Calculated properties

compound, symmetry, case, method, work function [eV]
Ca, -, "(0001) film, about 13 Å thick, with La for the outermost Ca", WC, 3.01
hexagonal strontium platinum arsenide SrPtAs, "P-6m2, no. 187", "(11-20) slab, t_film = 10.6 Å", HSEsol, 3.89